According to r²SCAN, the (01-12) surface of CaMg7Zn4O12 in P3m1 has a surface energy of 1.42 J/m2. At the r²SCAN level, the NiZnSi2O6(110) surface in C2/c shows a surface energy of 1.04 J/m2. At the r²SCAN level, the RuCo3Sc4(001) surface in P4/mmm shows a surface energy of 1.87 J/m2. At the r²SCAN level, the RuNb2Ta3(11-2) surface in C2/m shows a surface energy of 2.63 J/m2. According to r2SCAN+U, the ordered YW0.0625Mo0.9375O3(011) surface in P-1 (remark: may be polar) has a surface energy of 1.84 J/m2. At the r2SCAN+rVV10 level, the (10-1) surface of Y3BiS6 in P21/m shows a surface energy of 0.63 J/m2. According to r²SCAN, the FeZr6Te2(11-20) surface in P-62m has a surface energy of 1.30 J/m2. At the r²SCAN level, the Sn2Ni2Gd(001) surface in P4/nmm shows a surface energy of 1.28 J/m2. According to r²SCAN, the (010) surface of Y5In2O2 in Imma has a surface energy of 0.92 J/m2. At the r²SCAN level, the (100) surface of perovskite SrIrO3 in Pnma shows a surface energy of 1.13 J/m2. According to r²SCAN, the ordered Ag2Te0.5S2.5(301) surface in I4/m has a surface energy of 0.38 J/m2. According to GGA-PBEsol, the Pd5Ti3(111) surface in P4/mmm has a surface energy of 1.90 J/m2. At the r²SCAN level, a (211)-oriented surface of manganese metal (Mn) in P4132 shows a surface energy of 1.84 J/m2. At the r2SCAN+rVV10 level, the CuBiSe2(013) surface in Pnma shows a surface energy of 0.43 J/m2. According to r²SCAN, the AlCu2BSe4(101) surface in I-4 has a surface energy of 0.38 J/m2. At the r²SCAN level, the Sc5S7(101) surface in C2/m shows a surface energy of 0.64 J/m2. At the r²SCAN level, the Al4Mg8La(112) surface in I4/mmm shows a surface energy of 0.84 J/m2. At the r²SCAN level, the RhLaS3(001) surface in Pnma shows a surface energy of 0.89 J/m2. According to r²SCAN, the (110) surface of Cd2Sn2Sb3As in C2 has a surface energy of 0.50 J/m2. According to r²SCAN, the WTi3Bi6O18(101) surface in P1 has a surface energy of 0.84 J/m2. At the r²SCAN level, the (012) surface of Zr2NiCu in P21/m (no spin) shows a surface energy of 1.78 J/m2. According to r²SCAN, the Al2Fe3Ge(11-20) surface in P63/mmc has a surface energy of 1.72 J/m2. At the r²SCAN level, the (001) surface of Ni4Ge3Si in P21/m (no spin) shows a surface energy of 1.53 J/m2. According to r²SCAN, the ordered Cd0.25Zn0.75Se(331) surface in P-43m has a surface energy of 0.53 J/m2.